Simulation summary

Calculations on HfPu3Rb4S8 [R-3m, #166] with r2SCAN+rVV10 yield a zz component of the Hf electric-field-gradient tensor in its principal axis system of 0.47 ×10²¹ V/m², a Hf-site field-gradient asymmetry parameter of 0.00, an absolute value of eQV_zz/h at the hafnium nucleus of 37.9 MHz and a highest nuclear quadrupole resonance frequency of hafnium of 8.13 MHz. Calculations on ScRh6Ga5 [Cmmm] with DFT-r2SCAN yield a volume of 13.9 Å³/atom. With r2SCAN+U shifted to the HSE06 gap, we obtain for AlCoO3 [R-3, #148] a n(0) of 2.14, a high-frequency dielectric constant ε∞ of 4.60, a refractive index at 589 nm of 2.22, an optical birefringence (λ → ∞) of 0.029, a birefringence at a wavelength of 589 nm of 0.037 and an Abbe number (νd) of 22. With DFT-r2SCAN, we obtain for Ni6CrMg [P4/mmm, #123] an on-site magnetic moment m_Cr of 2.31 μB. With DFT-r2SCAN, we obtain for the 237Np Mössbauer spectrum of Mo2NpO6 [P4_2/mnm, #136] a Np isomer shift relative to NpAl2 of -21 mm/s. With r2SCAN+rVV10, we obtain for RbNdTe4 [P4/nbm] an average electron effective mass of 0.53 m_0. Calculations on LaRh4Cu [P-6m2] with DFT-r2SCAN yield a spectral extent of optical hyperbolicity of 0.00 eV and an average imaginary part of the interband relative permittivity (800–2500 nm) of 52. Calculations on Co4Hf3Ge2Si2 [Immm, #71] with DFT-r2SCAN yield a net magnetic moment μ of 0.18 μB per atom. Calculations on Nd2BiN [P4/nmm] with r2SCAN+rVV10 yield a N 2p electron count per atom (filled states) of 4.0 and a normalized first moment of the occupied N 2p projected density of states about EF of -2.77 eV. Calculations on Rb2CaNpTe4 [P2/m] with r2SCAN+rVV10 yield an energy above hull (E_hull) of 40 meV/atom, a cohesive energy Ec of 3.77 eV/atom, a theoretical density of 5.25 g/cc and a DFT+SOC formation energy of -1.423 eV/atom. With DFT-r2SCAN, we obtain for Pt3Pd3Mo [P6_3/m, #176] an average imaginary part of the interband relative permittivity (800–2500 nm) of 89. Calculations on HgC10N2H8Br2 [Cmmm, #65] with r2SCAN+rVV10 yield a hole effective mass along the c axis of 0.45 m_0, an effective hole mass parallel to b of 18 m_0 and a hole mass along the a-axis of 29 m_0.